Calculated properties

crystal	space group	system	functional	remark	result
SnNBr	-	2D slab	DFT-LDA	-	in-plane ⟨Y_2D⟩ 118.9 N/m
SnO	-	sheet	GGA-PBE	-	E_vac − E_CBM 2.39 eV
InNi₂La₂	P4/mbm, tetragonal	+3% shear strain between [110] and [001]	MACE-MPA-0 (machine-learned potential)	-	ΔE vs. the undeformed cell 2.220 meV per atom; σ_shear 1.040 GPa
AuCl	-	sheet, -0.5% biaxial strain in its plane	GGA-PBE	-	E_vac − E_CBM 3.59 eV
BiCs₃SbCl₉	P3m1, trigonal	-	PET-OMat-S (machine-learned potential)	-	enthalpy of formation -1.65 eV/atom
VN	P63/mmc	-1% biaxial strain in the (0001) plane	GFN1-xTB (tight binding)	-	ΔE vs. the undeformed cell -0.085 meV per atom; average of the two in-plane principal stresses (tension taken as positive) -2.193 GPa
PbHfSr₂O₆	C2/m, monoclinic	-	optB88-vdW	-	V/N 14.7 Å³ per atom
ordered In₀.₇₅Al₀.₂₅N	R3m, rhombohedral	-	GGA-PBE	doubtful: the gap is so narrow that the bands may be crossed or inverted	calculated minimum direct energy gap 0.034 eV